DFT results

Ag2AuZr in I-4m2, #119 was studied in r²SCAN, where its heat of formation equals -0.2 eV per atom.

Mo2TaV in Cmmm, #65 was studied in r²SCAN+D3(BJ)-ATM, where its heat of formation equals -0.1 eV per atom.

In3Ga2As2Sb3 in R3m was studied in HSE, where its heat of formation equals -0.3 eV per atom.

Br2CuLi4N in Immm, #71 was studied in SCAN+rVV10, where its heat of formation equals -1.1 eV per atom.

Al2FePt in P4/mmm, #123 was studied in RPA@PBEsol (remark: doubtful: it includes the strain energy of another functional's geometry), where its heat of formation equals -0.7 eV per atom.

AlNb2O8Ti in C222, #21 was studied in GGA-PBEsol (remark: doubtful: it relaxed to a cell whose proportions differ from the given one's by over 8%), where its heat of formation equals -2.8 eV per atom.

Within DFT-LDA, AsBiIn2 in I-42d, #122 is found to have a heat of formation of -0.1 eV per atom.

BBaFMgO3 in P-6, #174 was studied in GGA-PBEsol, where its heat of formation equals -3.0 eV per atom.

Within optB86b-vdW, Sc4TiVPd6 in C2/m (remark: doubtful: it includes the strain energy of another functional's geometry) is found to have a heat of formation of -0.7 eV per atom.

Within GAM, Pd2AgAs in Fm-3m is found to have a heat of formation of -0.2 eV per atom.

Within r²SCAN+rVV10, MoRh2 in Cmcm, #63 is found to have a heat of formation of -0.3 eV per atom.

B4Nb3Ti in Pmm2, #25 was studied in HSE, where its heat of formation equals -0.9 eV per atom.

Within PET-OMAD-S (machine-learned potential), GeSi in Pmma, #51 is found to have a heat of formation of 0.0 eV per atom.

Ge2SSe3 in Cm, #8 was studied in rVV10, where its heat of formation equals -0.2 eV per atom.

SSe2Sr3 in P-3m1, #164 was studied in HSE, where its heat of formation equals -2.3 eV per atom.

AsNaS2 in Cc, #9 was studied in GGA-PBEsol, where its heat of formation equals -0.6 eV per atom.